Calculated properties

the gas-phase protolysis Mo(CH2CHCH2)Cp(CO)2 + HCl → Mo(CH2CHCH2)Cl(CO)2 + CpH by r2SCAN-D4//ωB97X-D3(BJ) (remark: the same calculation in ωB97M-V missed its lab check on transition metals' reaction enthalpies) → H(products) − H(reactants) at 298 K 101.2 kJ/mol
the reaction H2O* → OH* + H* on Mo(110) by RPBE//rev-vdW-DF2 → forward activation barrier from the adsorbed reactant 0.54 eV, transition-state energy relative to the gas-phase reactant 0.25 eV
tetragonal P42/nmc Hf$_{0.5}$Zr$_{0.5}$O$_2$ with Ca and W substituting 6.25% and 6.25% of the cations, respectively, stress-free, one quasi-random Hf14Zr14Ca2W2O64 cell by DFT (PBEsol) (remark: not checked against measurements; the tetragonal cell is distorted, and is tetragonal only on average) → theoretical band-gap energy (counting any defect levels) 2.85 eV
MgSiO$_3$ (amorphous), reaction Si-O + H2O → Si-OH + H-O of one molecule with one Si-O bond, at one 1.55 Å bond picked for a low transition state, with the attacked Si bonded to 4 O, and the leaving O to 1 Si and 1 Mg at an angle of 151° to the bond, with the molecule beside it, before it reacts by r2SCAN+rVV10 (remark: a learned potential made the glass; other bonds change too) → interatomic distance from the attacked Si center to the leaving-group O 1.58 angstrom, Si–O distance (attacked atom to the molecule's O) 3.41 angstrom, O–H distance (O from the molecule, H the transferred atom) 1.03 angstrom, distance between the leaving O and the transferred H 1.54 angstrom
polar orthorhombic (Pca21) HfO2 with In on 3.12% of the cation sites and Ta on 3.12% of the cation sites, stress-free, one quasi-random Hf30InTaO64 cell, uniform polarization reversal through the tetragonal structure by r2SCAN+rVV10 (remark: this method missed its lab check; real films switch at far lower fields) → intrinsic E$_c$ from the steepest slope of the path (forward) 17.8 MV/cm, E$_c$,int from the path's maximum slope, backward direction 19.6 MV/cm
dissociation of adsorbed CH$_3$NH into adsorbed CH$_3$ and NH on the Si-terminated C54 TiSi$_2$(111) surface by harmonic transition-state theory on r2SCAN+rVV10//rev-vdW-DF2 (remark: the same calculation in rev-vdW-DF2 missed its lab check on barriers) → log10 of the forward rate constant in s⁻¹ at 200 °C -6.5, log10 of the forward rate constant in s⁻¹ at 300 °C -3.0, log10 of the forward rate constant in s⁻¹ at 400 °C -0.5
amorphous organosilicate dielectric (SiCOH) with a CH$_2$ bridge fraction of 0.25 (model composition Si$_{32}$C$_{16}$O$_{48}$H$_{32}$), one Xe atom, at one cell's lowest site, centred 3.44 Å from the nearest atom of the undisturbed glass, closest contact Xe to H 3.46 Å by PBE0-D3(BJ) on r2SCAN+rVV10 geometries (remark: not checked against measurements; the glass is a bond-switching model) → incorporation energy E$_{inc}$ (free-gas reference, negative means bound) -0.42 eV
surface reaction CH$_3$CH(CH$_3$)CH(CH$_3$)CH$_3$_ads → CH$_3$CH(CH$_3$)C(CH$_3$)CH$_3$_ads + H_ads on single-crystal Ru(10$\bar{1}$1) by r2SCAN+rVV10//rev-vdW-DF2 (remark: the same calculation in rev-vdW-DF2 missed its lab check) → forward activation barrier from the adsorbed reactant 0.76 eV, transition-state energy relative to the gas-phase reactant -0.20 eV
a-InGaZnO$_4$, O atom (bonded to 1 In, 1 Ga and 2 Zn at 1.77 to 2.38 Å), defect-free, quenched sample 8 by DFT (r2SCAN) (remark: such values missed their lab check; a learned potential made the glass) → ¹⁷O quadrupolar coupling constant C_Q -3.30 MHz, electric-field-gradient (EFG) asymmetry η 0.75
isolated F⁰–I⁰ atom pair, lowest electronic state found, the interaction energy over the bare nuclei's repulsion by scalar-relativistic r2SCAN (remark: not checked against measurements) → screening function φ(1.8 Å) -0.000741
a single Mo adatom on Ta(110) under 1.5% of biaxial compression by r2SCAN+rVV10 → nearest-neighbour distance to Ta at the preferred adsorption site 2.47 angstrom, h$_{ad}$ at the global-minimum site (zero at the clean surface's outermost atom) 1.70 angstrom, Bader charge at the lowest-energy site -0.51 e, unsigned Hirshfeld spin moment of the adatom in its ground-state adsorption site 0.00 μB
dissociation of an isolated InFCl2 molecule into InCl2 and F⁻ upon capture of a free electron by r2SCAN-D4//ωB97X-D3(BJ) (remark: not checked against measurements) → minimum energy thermochemically required for the reaction at 0 K 1.12 eV